compound; symmetry; case; functional; result
A15 AuTa3; No. 223; Nb_Au, Nb doping level: 25%; r²SCAN; "lattice constant a 5.228 Å; mean distance from the doped site to its 12 nearest neighbours 2.876 Å; change in volume per atom 1.112 %"
PdZn5; No. 65; -; r²SCAN; "lattice constant a 3.834 Å; lattice constant b 11.60 Å; lattice constant c 3.745 Å; density 8.637 g/cm³; mean distance to the nearest neighbour 2.680 Å; shortest distance between two atoms 2.680 Å"
Mg3Cd2Zn3Se8; Pm; Hg substituting for Zn (site 2 of 3), 1 in 6; r²SCAN; "lattice constant a 7.256 Å; lattice constant b 4.179 Å; lattice constant c 13.88 Å; mean distance from the doped site to its 4 nearest neighbours 2.674 Å; change in volume per atom 1.573 %"
Cu4Ga3La2Sn; No. 115; -; r²SCAN; "lattice constant a 4.317 Å; lattice constant c 10.24 Å"